At the r²SCAN+rVV10 level, (Zn, Zr)-codoped w-GaN with Zn on 8.33% and Zr on 8.33% of cation sites ((0001) thin film under +2% biaxial strain, one quasirandom Ga<sub>40</sub>Zn<sub>4</sub>Zr<sub>4</sub>N<sub>48</sub> supercell, monodomain state) (remark: not checked against measurements) shows a piezoelectric constant e33 of 1.50 C/m², a piezoelectric constant e31 of -0.31 C/m², a piezoelectric constant e15 of -0.19 C/m² and a piezoelectric constant e31,f of a clamped film of -0.81 C/m².

According to harmonic transition-state theory on optB88-vdW//rev-vdW-DF2, the reaction SiH3CH3* → CH3* + SiH3* on Ni-terminated δ-Ni2Si(100) (axes b < a < c) precovered with 2.9 PF3 per nm² (slab cell with a surface area of 1.05 nm²) (remark: the same calculation in rev-vdW-DF2 missed its lab check on clean surfaces' barriers; it may split as it lands; the barrier may be too high, as the path starts above the reactants' lowest state; the layer rearranges into a higher form than its reference, and a lower one may exist) has a log10 of the forward rate constant in s⁻¹ (200 °C) of -1.3, a log10 of the forward rate constant in s⁻¹ (300 °C) of 1.1 and a log10 of the forward rate constant in s⁻¹ (400 °C) of 2.8.

At the HSE06 ΔSCF on r²SCAN geometries level, an In atom (with a share of the trapped electrons; neighbours O at 2.13, 2.16, 2.16 and 2.58 Å; nearest metal Zn at 2.59 Å; 2.55 Å from the defect) at an O vacancy holding one H (charge -1; as H on metal; the missing O was bonded to 1 In, 1 Ga and 1 Zn; nearest metals Ga at 1.8 Å, Zn at 2.1 Å, In at 2.6 Å, Zn at 3.0 Å and Ga at 3.2 Å) in a-InGaZnO (In:Ga:Zn = 1:2:1) (remark: not checked against measurements; a learned potential made the glass; it may ionize in a larger cell; metals trap two of the electrons, and in HSE06 such forms are almost never as stable as charge +1; without the cell's charged background, about 0.2 eV higher per unit of positive charge) shows a core-level In 3d binding-energy shift (relative to its element's mean in the defect-free film) of -0.86 eV.

At the r2SCAN meta-GGA level, an In atom (bonded to 5 O; to 6 O without the defect; 2.61 Å from the defect) at an O vacancy (charge 0; the missing O was bonded to 2 In and 2 Ga; nearest metals Ga at 1.8 Å, In at 1.9 Å, Ga at 2.4 Å, In at 2.6 Å and Ga at 3.4 Å) in low-density amorphous InGaZnO<sub>4</sub> (5.53 g/cm³) (remark: not checked against measurements; a learned potential made the glass; with the core hole its sign may differ) shows an initial-state In 1s binding-energy shift (relative to its element's mean in the defect-free film) of 0.08 eV and an initial-state In 1s binding-energy shift (relative to the same atom without the defect) of 0.17 eV.

At the DLPNO-CCSD(T)/CBS//B3LYP-D4 plus ωB97M-V/SMD solvation level, Si-H bond oxidation by H<sub>2</sub>O<sub>2</sub> in aqueous solution (Si cluster model Si(SiH<sub>3</sub>)<sub>3</sub>-H) (one-step oxidation, [etchant] = 1 M, 3 extra explicit H2O) (remark: this method missed its lab check) shows a Gibbs energy barrier at 25 °C (largest rise from the reactants or any minimum reached first) of 151.6 kJ/mol and a log10 of the Eyring rate per bond in s⁻¹ (25 °C, 1 mol/L of etchant) of -13.8.

At the r²SCAN ΔSCF on r²SCAN+rVV10 geometries level, an N atom (bonded to 3 H, and to Si of the surface) of intact adsorbed NH3 on adsorbate-free β-Si<sub>3</sub>N<sub>4</sub>(10-10) (adsorbed at an areal density of 0.76/nm²) (remark: its lab check passed, but had no case like this) shows a core-level N 1s binding energy (from the vacuum level of the adsorbate-free surface, calibrated to one measured line) of 409.04 eV, a core-level N 1s binding-energy shift (relative to the substrate's own line) of 5.53 eV, an initial-state part of the N 1s shift (relative to the substrate's own line) of 3.82 eV and a final-state (screening) part of the N 1s shift (relative to the substrate's own line) of 1.71 eV.

At the HSE06-D3//r²SCAN+rVV10 level, ZrCl<sub>4</sub> adsorbed on Si(111) with monolayer OH termination of the top Si atoms (molecular adsorbate, areal density 0.87 nm⁻²) (remark: not checked against measurements; an idealized termination; at best metastable, as a reacted form is lower in r2SCAN+rVV10) shows an adsorption energy (negative if bound) of -1.16 eV.

According to r²SCAN+rVV10, a Pca2_1 Hf<sub>0.5</sub>Zr<sub>0.5</sub>O<sub>2</sub>(001) ferroelectric capacitor with RuAl(110) top and bottom electrodes in short circuit (8 cation planes thick, ordered alloy, CsCl-type RuAl strained to fit the film, abrupt single-domain model, polarization counted from cubic fluorite, with 1 O added for each outermost cation at its top interface, polarized away from the top interface) (remark: not checked against measurements; an electrode reconstructed) has a shift of the top interface's electron barrier from the stoichiometric interface's of 0.05 eV.

According to optB86b-vdW on r²SCAN geometries, Na diffusion by exchange with a vacancy in Al<sub>3</sub>Ru<sub>2</sub> (I4/mmm) (substitutional on the Ru site, paired with V_Ru) (remark: not checked against measurements; an upper bound; activation energies built on it missed their lab check) has a migration barrier (within the (001) plane) of 3.27 eV, a upper bound on the migration barrier (in all three dimensions) of 6.40 eV and a top of the highest hop in which the guest moves (above the lowest guest-vacancy pair) of 1.64 eV.

According to r2SCAN meta-GGA, a near-interface O vacancy complexed with 2 H atoms at Al<sub>2</sub>O<sub>3</sub>/Ge(001) (0.4 Å inside the amorphous Al<sub>2</sub>O<sub>3</sub> layer from interface 1, the top (001) Ge face) (remark: one site in one model; one charge is only metastable; includes a wider rearrangement of the stack; its rebonding leaves an atom further out short of a bond; the same calculation in HSE06 missed its lab check) has a transition level above valence band of Ge (+2/+1) of -0.09 eV.

At the r2SCAN meta-GGA level, an O vacancy near the interface of monoclinic HfO2(001) on amorphous SiO2 (0.8 Å into the monoclinic HfO2 from interface 2, total charge 0, reaction: among the atoms of the O vacancy + H2, a step that forms Hf-H) (remark: one path at one site in one model; not checked against measurements) shows an energy of the final state relative to the neutral site alone and H2 in the gas of -2.10 eV.

According to TASK on r²SCAN+rVV10 geometries, the Ir(111)/wz-Al<sub>0.86</sub>B<sub>0.14</sub>N(0001)/Ir(111) heterostructure under short-circuit conditions (MFM stack with abrupt interfaces, single-domain FE of 8 cation layers, lower-fraction cation in ordered zigzag chains, FCC iridium strained to the FE lattice) (remark: the same calculation in HSE06 missed its lab check) has an electron barrier (interface that the polarization points away from) of 4.43 eV, an electron barrier (interface that the polarization points toward) of 3.66 eV, a hole barrier (interface that the polarization points away from) of 1.65 eV and a hole barrier (interface that the polarization points toward) of 2.42 eV.